crystal; case; theory; remark; result
HNMe2 adsorbed on bare NiSi(010), in the setting Pnma, whose b is the shortest axis; undissociated, 0.89 molecules/nm²; rev-vdW-DF2; "may include a relaxation of the slab itself; the thin slab distorts; the surface is metastable, as it has a lower form"; closest bonding distance of adsorbate N to surface Si 1.98 Å
SiN adsorbed on Si-terminated NiSi2(111); -; rev-vdW-DF2; -; "shortest interfacial N–Si bond, adsorbate N to surface Si 1.68 Å; shortest interfacial N–Ni bond, adsorbate N to surface Ni 2.15 Å; shortest interfacial Si–Ni bond, adsorbate Si to surface Ni 2.48 Å; shortest Si-Si bond length at the adsorbate/surface interface 2.56 Å; intra-adsorbate N–Si bond length 1.69 Å"
SiH2N(C(CH3)(NCH3))(CH3) adsorbed on Si-terminated IrSi(011) (axes b < a < c); -; rev-vdW-DF2; -; "shortest interfacial N–Si bond, adsorbate N to surface Si 1.85 Å; shortest interfacial Si–Ir bond, adsorbate Si to surface Ir 2.33 Å; shortest interfacial H–Ir bond, adsorbate H to surface Ir 1.75 Å; longest intra-adsorbate C-N bond length 1.47 Å; C–C bond length in the adsorbate 1.50 Å; intra-adsorbate N–Si bond length 1.83 Å"
CH3NHCH2CH2N(CH3)CH3 on the Si-terminated (111) surface of CoSi2; -; rev-vdW-DF2; -; "shortest interfacial N–Si bond, adsorbate N to surface Si 2.06 Å; longest intra-adsorbate C-N bond length 1.50 Å; C–C bond length in the adsorbate 1.53 Å"
CH3N* on Si-terminated TiSi2(021) (C49 phase, cell with a < c < b); -; rev-vdW-DF2; -; "shortest interfacial N–Si bond, adsorbate N to surface Si 1.77 Å; shortest interfacial N–Ti bond, adsorbate N to surface Ti 2.17 Å; intra-adsorbate C–H bond length 1.10 Å; intra-adsorbate C–N bond length 1.47 Å"
N2H4 adsorption on Si(100)-2×1 with a single Cl on each atom of every dimer; undissociated, 0.85 molecules/nm²; r²SCAN+rVV10; -; "closest bonding distance of adsorbate N to surface Si 1.98 Å; N-H(ads)···Cl hydrogen bond length (shortest, H···Cl) 2.45 Å; largest change in N-N bond length on adsorption 0.020 Å; largest change in N-H bond length on adsorption 0.010 Å"
(3-aminopropyl)triethoxysilane adsorbed on amorphous SiO2 with 4.1 F per nm²; undissociated, 0.69 molecules/nm²; r²SCAN+rVV10; "one small patch, and a learned potential made the glass; the surface is metastable, as it has a lower form"; "closest bonding distance of adsorbate N to surface Si 2.01 Å; largest change in C-N bond length on adsorption 0.031 Å; largest change in N-H bond length on adsorption 0.014 Å; largest change in Si-O bond length on adsorption -0.013 Å"
N(CH3)2 on Si-terminated tetragonal MoSi2(112) at an initial Si adatom coverage of 14.5 × 10¹⁴ cm⁻²; periodic surface cell of 1.24 square nanometres; rev-vdW-DF2; the layer is metastable; "shortest interfacial N–Si bond, adsorbate N to surface Si 1.73 Å; longest intra-adsorbate C-H bond length 1.11 Å; longest intra-adsorbate C-N bond length 1.46 Å"
SiHN(CH3)2 adsorbed on Si-terminated tetragonal WSi2(112); -; rev-vdW-DF2; the surface itself rearranges; "shortest interfacial N–Si bond, adsorbate N to surface Si 1.87 Å; shortest Si-Si bond length at the adsorbate/surface interface 2.50 Å; shortest interfacial Si–W bond, adsorbate Si to surface W 2.65 Å; intra-adsorbate C–N bond length 1.48 Å; intra-adsorbate N–Si bond length 2.04 Å; intra-adsorbate Si–H bond length 1.50 Å"
atomic N adsorbed on Si0.5Ge0.5(100), with OH on each dimer's Si and H on its Ge, on alternate sides of the row; coverage of 0.82 nm⁻²; r²SCAN+rVV10; "the gap nearly closes, so it's sensitive to the cell and method; one random arrangement of the alloy; a bond of the surface opens"; closest bonding distance of adsorbate N to surface Si 1.66 Å